RuNiCu5Al (Pmm2, #25) (under 2 GPa) was studied in optPBE-vdW, where its average DOS within approximately ±0.2 eV of the Fermi level equals 0.784 states/eV per atom.

Ag2Cu5 (I4/mmm, #139) (initial space group: Immm) was studied in r²SCAN+D4, where its average DOS within approximately ±0.2 eV of the Fermi level equals 0.288 states/eV per atom and its ΔE (vs. I4/mmm phase) equals 0.73 meV per atom.

Within vdW-DF-cx, NaCa2Ga4 (Immm, #71) (-2.25% (100) biaxial strain, out-of-plane dimension fixed) is found to have an average DOS within approximately ±0.2 eV of the Fermi level of 0.444 states/eV per atom.

CaAuAs (P-6m2) was studied in GGA-PBEsol, where its average DOS within approximately ±0.2 eV of the Fermi level equals 0.293 states/eV per atom and its mean Fermi velocity ⟨vF⟩ equals 4.618 10⁵ m/s.